{"compound": "dissociation of Al(CH3CH(CH2)CH3)3I* into Al(CH3CH(CH2)CH3)3* and I* on Al-terminated γ-TiAl(110)", "method": "RPBE//rev-vdW-DF2", "remark": "this method puts whole depositions too far uphill", "ΔE_rxn (species adsorbed separately) [eV]": 0.31}
{"compound": "Cu2O(100) with 5.6 bridging OH per nm² (a model of copper's native oxide)", "system": "reaction RuCpEt(CO)2 → Ru(C5H5)(CO)2* + Et* (RuCpEt(CO)2 = dicarbonyl(cyclopentadienyl)(ethyl)ruthenium), 1.43 nm² cell", "method": "optB88-vdW//r2SCAN+rVV10", "remark": "not checked against measurements; the path runs on past a lower product", "E(adsorbed products) − E(separated reactants) [eV]": 0.41}